Calculated properties

r2SCAN+D3(BJ)-ATM predicts that the neutral O vacancy (V_O) (next to 1 W) in trigonal WSc2Ba3O9 (P-3m1) (30 atoms per supercell, pure elements as reference) has an E_f of 6.5 eV.

DFT-HSE06 gives the (100) face of tetragonal CoIr3 (I4/mmm) (film thickness 5.6 Å) a magnetic moment per atom of 0.7 μB/atom.

TASK gives Fe substituting for Sn in Sr2SnO4 (P42/ncm) (1 in 4) a calculated ε(lowest unoccupied) − ε(highest occupied) of 0.459 eV.

PET-MAD-S 1.6 (machine-learned potential) gives BaAuBiSe3 (P21/m) a ΔE_f of -1.0 eV per atom.